DFT results

With DFT (PBEsol), we obtain for hexagonal CoIr in P-6m2, No. 187 a mean spin polarisation of the phonon-limited current of -8 %, a maximum spin polarization of the phonon-limited current over all directions of 15 %, a magnitude of the mean spin polarization P of the phonon-limited conductivity of 8 % and an electrical resistivity due to phonon scattering at 300 K along the least resistive direction of 13.95 μΩ cm.

Calculations on trigonal Fe5Sn in P-3m1, No. 164 with DFT (PBEsol) yield a mean spin polarisation of the phonon-limited current of 73 %, a maximum spin polarization of the phonon-limited current over all directions of 73 %, a magnitude of the mean spin polarization P of the phonon-limited conductivity of 73 % and an electrical resistivity due to phonon scattering at 300 K along the least resistive direction of 11.34 μΩ cm.

Calculations on Ni14AlSn in P4/mmm with DFT (PBEsol) yield a mean spin polarisation of the phonon-limited current of 78 %, a maximum spin polarization of the phonon-limited current over all directions of 83 %, a magnitude of the mean spin polarization P of the phonon-limited conductivity of 78 % and an electrical resistivity due to phonon scattering at 300 K along the least resistive direction of 7.27 μΩ cm.

Calculations on L10 iron platinum in P4/mmm, No. 123 with DFT (PBEsol) yield a mean spin polarisation of the phonon-limited current of 78 %, a maximum spin polarization of the phonon-limited current over all directions of 80 %, a magnitude of the mean spin polarization P of the phonon-limited conductivity of 78 % and an electrical resistivity due to phonon scattering at 300 K along the least resistive direction of 3.66 μΩ cm.

Calculations on B2 FeCo in Pm-3m with DFT (PBEsol) yield a mean spin polarisation of the phonon-limited current of 94 %, a maximum spin polarization of the phonon-limited current over all directions of 94 %, a magnitude of the mean spin polarization P of the phonon-limited conductivity of 94 % and an electrical resistivity due to phonon scattering at 300 K along the least resistive direction of 2.44 μΩ cm.

With DFT (PBEsol), we obtain for monoclinic Co3Pt7 in C2/m, No. 12 a mean spin polarisation of the phonon-limited current of 40 %, a maximum spin polarization of the phonon-limited current over all directions of 48 %, a magnitude of the mean spin polarization P of the phonon-limited conductivity of 40 % and an electrical resistivity due to phonon scattering at 300 K along the least resistive direction of 9.41 μΩ cm.

With DFT (PBEsol), we obtain for rhombohedral Fe4CoAl2 in R-3m, No. 166 a mean spin polarisation of the phonon-limited current of 23 %, a maximum spin polarization of the phonon-limited current over all directions of 70 %, a magnitude of the mean spin polarization P of the phonon-limited conductivity of 23 % and an electrical resistivity due to phonon scattering at 300 K along the least resistive direction of 25.56 μΩ cm.

Calculations on Co5Pt in C2/m with DFT (PBEsol) yield a mean spin polarisation of the phonon-limited current of 91 %, a maximum spin polarization of the phonon-limited current over all directions of 93 %, a magnitude of the mean spin polarization P of the phonon-limited conductivity of 91 % and an electrical resistivity due to phonon scattering at 300 K along the least resistive direction of 2.95 μΩ cm.

Calculations on Fe2Co4GaSi in R-3m with DFT (PBEsol) yield a mean spin polarisation of the phonon-limited current of 80 %, a maximum spin polarization of the phonon-limited current over all directions of 82 %, a magnitude of the mean spin polarization P of the phonon-limited conductivity of 80 % and an electrical resistivity due to phonon scattering at 300 K along the least resistive direction of 6.15 μΩ cm.